{"formula": "amorphous Ge11Si6Te55Se28", "xc": "r2SCAN with HSE06's shift", "remark": "a learned potential made the glass; this method failed a lab check: Tauc gap, between like materials", "calculated Tauc-plot optical bandgap [eV]": 0.738}
{"formula": "amorphous Sb38Ga9Te53", "xc": "r2SCAN with HSE06's shift", "remark": "a learned potential made the glass; this method failed a lab check: Tauc gap, between like materials", "calculated Tauc-plot optical bandgap [eV]": 0.636}
{"formula": "28.8Y2O3·56.1SiO2·9.4B2O3·5.8Al2O3 glass", "xc": "r2SCAN with HSE06's shift", "remark": "a learned potential made the glass", "calculated Tauc-plot optical bandgap [eV]": 6.30, "real part of the refractive index at 633 nm": 1.720}
{"formula": "Si0.8Ca0.15Al0.05O0.376N0.966 glass", "xc": "r2SCAN with HSE06's shift", "remark": "a learned potential made the glass", "calculated Tauc-plot optical bandgap [eV]": 4.77, "real part of the refractive index at 633 nm": 1.918}
{"formula": "75.8SiO2·15.5Li2O·8.7B2O3 glass", "xc": "r2SCAN with HSE06's shift", "remark": "a learned potential made the glass", "calculated Tauc-plot optical bandgap [eV]": 7.00, "real part of the refractive index at 633 nm": 1.503}
{"formula": "50ZnO·23SiO2·20WO3·7MgO glass", "xc": "r2SCAN with HSE06's shift", "remark": "a learned potential made the glass", "calculated Tauc-plot optical bandgap [eV]": 4.31, "real part of the refractive index at 633 nm": 1.841}
{"formula": "amorphous Ge20P10Se70", "xc": "r2SCAN with HSE06's shift", "remark": "a learned potential made the glass; this method failed a lab check: Tauc gap, between like materials", "calculated Tauc-plot optical bandgap [eV]": 1.57}
{"formula": "Al0.4Si0.3Y0.3O0.741N0.606 glass", "xc": "r2SCAN with HSE06's shift", "remark": "a learned potential made the glass", "calculated Tauc-plot optical bandgap [eV]": 4.40, "real part of the refractive index at 633 nm": 1.967}
{"formula": "66.7SiO2·23.3Na2O·10K2O glass", "xc": "r2SCAN with HSE06's shift", "remark": "a learned potential made the glass", "calculated Tauc-plot optical bandgap [eV]": 5.20, "real part of the refractive index at 633 nm": 1.496}
{"formula": "amorphous Hf oxynitride with 35% N", "xc": "r2SCAN with HSE06's shift", "remark": "a learned potential made the glass", "calculated Tauc-plot optical bandgap [eV]": 3.57, "real part of the refractive index at 633 nm": 2.374}
{"formula": "50ZrO2·30TiO2·20PbO glass", "xc": "r2SCAN with HSE06's shift", "remark": "a learned potential made the glass", "calculated Tauc-plot optical bandgap [eV]": 4.01, "real part of the refractive index at 633 nm": 2.255}
{"formula": "As5P10Te50S35 glass", "xc": "r2SCAN with HSE06's shift", "remark": "a learned potential made the glass; this method failed a lab check: Tauc gap, between like materials", "calculated Tauc-plot optical bandgap [eV]": 0.812}
{"formula": "44ZnO·30GeO2·20WO3·6SnO2 glass", "xc": "r2SCAN with HSE06's shift", "remark": "a learned potential made the glass", "calculated Tauc-plot optical bandgap [eV]": 4.15, "real part of the refractive index at 633 nm": 1.900}
{"formula": "In20Ge20Sb30Se30 glass", "xc": "r2SCAN with HSE06's shift", "remark": "a learned potential made the glass; this method failed a lab check: Tauc gap, between like materials", "calculated Tauc-plot optical bandgap [eV]": 0.258}
{"formula": "La0.6Zr0.4O1.457N0.162 glass", "xc": "r2SCAN with HSE06's shift", "remark": "a learned potential made the glass", "calculated Tauc-plot optical bandgap [eV]": 3.86, "real part of the refractive index at 633 nm": 2.182}
{"formula": "97.4SiO2·2.6B2O3 glass", "xc": "r2SCAN with HSE06's shift", "remark": "a learned potential made the glass", "calculated Tauc-plot optical bandgap [eV]": 8.22, "real part of the refractive index at 633 nm": 1.462}